DFT results

We ran RPBE//r²SCAN+rVV10 on the etch step (*Si)2(*SiCl)SiCl + Br(g) → Si-Br-Si, with the radical bridging the two atoms whose bond has parted (Br• breaking the Si-Si dimer bond) on Si(100)-(2×1):Cl with one Cl on each dimer atom (in-plane supercell area: 1.18 nm2) (remark: not checked against measurements; its electronic state is in doubt; other bonds change too; without the halogen atom's spin-orbit coupling) and found that its reaction energy (from the separated reactants to the product) is 0.05 eV.
When the reaction Cl(g) → Cl(surface) on Cl-covered diamond(100) at 11.9 Cl atoms/nm², starting from the clean (2×1) symmetric-dimer surface (in-plane supercell area: 1.01 nm2) is calculated with HSE06//r²SCAN+rVV10 (remark: r2SCAN+rVV10 missed its lab check on metals; r2SCAN+rVV10's magnetism here may be an artefact), the mean reaction energy (from zero up to this coverage) is -2.50 eV.
We ran ωB97M-V/SMD//B3LYP-D4 with no outer waters on [Pb(C2H3O2)2(H2O)] in water (roughly square pyramidal, singlet, ligand bound by 4 carboxyl O; ligand, in any protonation state: acetate) and found that its lowest Wiberg bond order from Pb to the ligand's carboxyl O is 0.15, its highest Wiberg bond order from Pb to the ligand's carboxyl O is 0.33 and its Wiberg bond order from Pb to water is 0.20.
We ran r²SCAN on Sc,Mo-codoped polar orthorhombic Hf0.5Zr0.5O2 (Pca2₁) with 12.5% Sc and 6.25% Mo on the cation sites (zero stress, one Hf13Zr13Sc4Mo2O64 SQS supercell, coherent switching path through the t-phase) (remark: not checked against measurements) and found that its switching barrier is 31.5 meV per formula unit, its energy of the reversed state relative to the start, with the dopants left in place is 4.3 meV per formula unit and its spontaneous polarization (half the charge switched along c) is 46.5 μC/cm².
When a F–Cl defect pair (F_{i}–Cl_{C}) in 4H-carborundum (space group #186) (quasi-cubic C site, spin moment 0 μB in charge state +2 and 1 μB in charge state +1) is calculated with HISS, the mass-weighted displacement ΔQ between the charge states (+2/+1) is 1.63 amu^½ Å and the largest displacement of an atom between the charge states (+2/+1) is 0.26 Å.
We ran r²SCAN with HSE06 band edges on a Re dopant on a Ca site (Re_{Ca}) in alpha-calcium difluoride (remark: spin-orbit coupling matters here, and is left out; less sure for a partly filled d or f shell; the host's gap may be too narrow) and found that its transition level above valence band (+2/+1) is 4.42 eV, its transition level below conduction band (+2/+1) is 5.03 eV, its transition level above valence band (+1/0) is 6.78 eV, its transition level below conduction band (+1/0) is 2.67 eV, its transition level above valence band (0/-1) is 7.20 eV and its transition level below conduction band (0/-1) is 2.24 eV.
When the reaction F* + H* → HF(g) (recombinative desorption) at the two atoms of one dimer (Ge-F and Ge-H) on otherwise Cl-terminated Ge(001)-(2×1) (2.56 nm² simulation cell) is calculated with transition-state theory on HSE06-D3(BJ)//r²SCAN+rVV10 (remark: r2SCAN+rVV10 missed its lab check on barriers), the log10 of the rate constant of crossing the barrier in s⁻¹ (300 °C) is -1.9, the log10 of the rate constant of crossing the barrier in s⁻¹ (400 °C) is 0.4 and the log10 of the rate constant of crossing the barrier in s⁻¹ (500 °C) is 2.0.
When randomly placed Ni atoms on Cu sites in CuAl2 (space group I4/mcm) (6.2 per 100 lattice sites, or 19% of the Cu sites) is calculated with GGA-PBEsol, the typical distance from Ni to the nearest Ni is 4.22 Å, the typical distance from Ni to the nearest Cu is 2.40 Å, the typical distance from Ni to the nearest Al is 2.48 Å, the typical distance from Cu to the nearest Cu is 2.39 Å, the typical distance from Cu to the nearest Al is 2.54 Å and the typical distance from Al to the nearest Al is 2.71 Å.
We ran rev-vdW-DF2 on an ordered monolayer of the phosphonic acid C6H2F5O3P (R-PO(OH)2 → RPO3H* + ½ H2, R = pentafluorophenyl) on bare Ta(110) (3.72 molecules per nm², 2 per cell) (remark: not checked against measurements) and found that its reaction energy per molecule (from the uncoated surface and the gas, negative if favourable) is -3.30 eV, its reaction energy per area (from the uncoated surface and the gas, negative if favourable) is -12.3 eV/nm² and its work function of the uncoated surface is 4.98 eV.
When Mg in solid solution in cubic trinickel silicide (space group #221) (Δμi ≤ 0 and vacancy E_f ≥ 0 as the only bounds on the rich limits, no limits from other compounds) is calculated with RPBE on r²SCAN geometries (remark: the same calculation in r2SCAN missed its lab check; this route is in doubt), the equilibrium activation energy of diffusion by Ni vacancies, from its most stable site (Ni-rich) is 3.20 eV and the equilibrium activation energy of diffusion by Ni vacancies, from its most stable site (Si-rich) is 1.64 eV.
We ran r²SCAN on HSE06 geometries on a vacancy–C defect pair (V_{N}–C_{B}) in h-boron nitride (at the measured lattice, charge -1, spin 1/2, about C1 symmetry, nucleus: B with 2 N at 1.41 to 1.45 Å and 1 C at 1.55 Å, 1.55 Å from the atom with the most spin) (remark: this charge is never the stable one) and found that its quadrupole coupling eQVzz/h of ¹¹B is 4.03 MHz and its net spin on the atom (in its Voronoi cell) is 0.063 electrons.
When oxygen on the arsenic sublattice at the Al-core 90° Shockley partial dislocation in cubic aluminium arsenide (space group #216) (Burgers vector 1/6⟨112⟩, line along ⟨110⟩, glide plane (111), core structure: glide set, with the double-period reconstruction, one defect per 16.1 Å of line) is calculated with r²SCAN, the distance from O to its nearest atom (in the bulk, charge +1) is 1.93 Å and the Löwdin charge of O (in the bulk, charge +1) is -0.80 e.